B2PAs in P-4m2, +1.5% shear deformation between [100] and [001] / GFN1-xTB (tight binding) / computed energy band gap: 1.55 eV
Nb3Mo in C2/m / hybrid DFT (HSE06) / computed energy band gap: 0.00 eV
Ti3C in R-3c / PBEsol+U / density of states within about 0.2 eV of the Fermi energy: 0.603 states/eV per atom
tetragonal ZrO2, +3% [100] uniaxial strain, lateral dimensions fixed / DFT (r2SCAN) / ΔE vs. the undeformed cell: 10.81 meV atom⁻¹ / σ_uniaxial (tensile > 0): 10.31 GPa
Al3As2Sb in Imm2 / PET-MAD-S 1.6 (machine-learned potential) / ΘD (elastic): 338.8 K
LaLu3O4F4 in Imm2 / hybrid DFT (HSE06) / computed lowest direct bandgap: 4.165 eV
NbCo2B2 in I4/mmm / PBEsol+DMFT / largest long-lived d-shell local moment in the paramagnetic state: 0.099 Bohr magnetons / largest equal-time local magnetic moment of any d shell: 1.681 Bohr magnetons / effective mass enhancement: 1.240
Ga2AsSb in Pmn21 / HISS+SOC / computed energy band gap: 0.90 eV [observed: GaAs0.5Sb0.5 (alloy, F-43m): band gap = 0.81 eV]
PtCd5 in P-62m, on the lattice of PtAg5 / LDA+SOC / density of states within about 0.2 eV of the Fermi energy: 0.267 states/eV per atom
Ti2NiAg in P4/mmm / DFT-PBEsol / density of states within about 0.2 eV of the Fermi energy: 1.218 states/eV per atom / ⟨vF⟩: 2.886 10⁵ m/s / arithmetic mean of the Voigt and Reuss shear moduli: 48.19 GPa / E_Hill: 129.8 GPa / C11: 193.7 GPa / C12: 103.5 GPa
ScCuSeTe in R-3m / DFT-PBEsol / average electron effective mass: 0.74 m_e
Ga3BN2P2 in Pm / rSCAN (remark: doubtful: it includes the strain energy of another functional's geometry) / E_f: -0.38 eV/atom
Co3Ga in I4/mmm / SOGGA / density of states within about 0.4 eV of the Fermi energy: 1.203 states/eV per atom / spin polarization near EF: -64.06 % / largest on-site spin moment: 1.667 Bohr magnetons
VTi2SiC4 in P3m1 / HSE12s / density of states within about 0.2 eV of the Fermi energy: 0.195 states/eV per atom
Na2ScSbS4 in P2/m / MS0 (remark: doubtful) / directionally averaged hole effective mass (harmonic mean): 0.456 m_e
HSbS2 in C2/m, (010) in-plane biaxial strain of +2.4% / rVV10 / volume: 22.5 Å³ per atom